r²SCAN+rVV10 run on hexafluoroacetylacetone (enol) adsorbed on a free monolayer of MoS2, with one top S in 16 missing, coverage 0.72 per nm², intact finished: closest nonbonded contact between adsorbate O and surface S = 3.30 Å